bare (111)-oriented copper surface, Mo atom (in Cl3MoO; bonded to O and 3 Cl, and to 2 Cu of the surface) of the adsorbed product of the step MoOCl4 → MoOCl3* + Cl*, coverage 1.14 per nm²
functional: r2SCAN+rVV10
remark: may be in another magnetic state; the product may have lower forms
bond distance R(Mo–O): 1.66 angstrom
smallest bonded Mo–Cl distance: 2.42 angstrom
distance from Mo to its farthest bonded Cl neighbor: 2.50 angstrom
minimum Mo–Cu bond distance to the substrate: 2.46 angstrom
maximum Mo–Cu bond distance to the substrate: 3.08 angstrom
perpendicular height above the outermost heavy atom of the adsorbate-free substrate: 2.3 angstrom

clean NiSi(010) slab (Miller indices referred to the Pnma cell with b shortest), Mo atom (bonded to O and 4 Cl, and to Si and Ni of the surface) of intact adsorbed MoOCl4, coverage 0.89 per nm²
functional: r2SCAN+rVV10
remark: the thin slab distorts; the surface is metastable, as it has a lower form; at best metastable, as a reacted form is lower
bond distance R(Mo–O): 1.84 angstrom
smallest bonded Mo–Cl distance: 2.31 angstrom
distance from Mo to its farthest bonded Cl neighbor: 2.65 angstrom
Mo–Si(surf) bond length: 2.54 angstrom
Mo–Ni(surf) bond length: 2.76 angstrom
perpendicular height above the outermost heavy atom of the adsorbate-free substrate: 2.0 angstrom

bare (0001)-oriented cobalt surface, Mo atom (in Cl2MoO; bonded to O and 2 Cl, and to 2 Co of the surface) of reacted MoOCl4 (split into Cl2MoO (on Co) and 2 × Cl (on Co)), coverage 1.19 per nm²
functional: r2SCAN+rVV10
remark: other products may be lower
bond distance R(Mo–O): 1.81 angstrom
smallest bonded Mo–Cl distance: 2.27 angstrom
distance from Mo to its farthest bonded Cl neighbor: 2.35 angstrom
minimum Mo–Co bond distance to the substrate: 2.22 angstrom
maximum Mo–Co bond distance to the substrate: 2.74 angstrom
perpendicular height above the outermost heavy atom of the adsorbate-free substrate: 2.0 angstrom

Mo(110) with half a monolayer of O adsorbed at three-fold hollows in a (2×1) pattern, surface Mo atom (bonded to O and 10 Mo, and to 2 O of the adsorbate; 1.1 Å below the adsorbate-free surface's top heavy atom) beside reacted RuO4 (split into O3Ru (on Mo) and O (on Mo)), coverage 0.89 per nm²
functional: r2SCAN+rVV10
remark: other products may be lower
bond distance R(Mo–O): 2.09 angstrom
min. Mo-Mo bond distance: 2.67 angstrom
Mo-Mo bond length (max): 3.21 angstrom
minimum Mo–O bond distance to the adsorbed species: 2.06 angstrom
longest Mo–O bond length to the adsorbate: 2.08 angstrom

bare RuAl(110) surface, Mo atom (in Cl3MoO; bonded to O and 3 Cl, and to 2 Ru of the surface) of reacted MoOCl4 (split into Cl3MoO (on Al and Ru) and Cl (on Al and Ru)), coverage 1.00 per nm²
functional: r2SCAN+rVV10
remark: other products may be lower
bond distance R(Mo–O): 1.79 angstrom
smallest bonded Mo–Cl distance: 2.30 angstrom
distance from Mo to its farthest bonded Cl neighbor: 2.79 angstrom
minimum Mo–Ru bond distance to the substrate: 2.30 angstrom
maximum Mo–Ru bond distance to the substrate: 2.90 angstrom
perpendicular height above the outermost heavy atom of the adsorbate-free substrate: 2.0 angstrom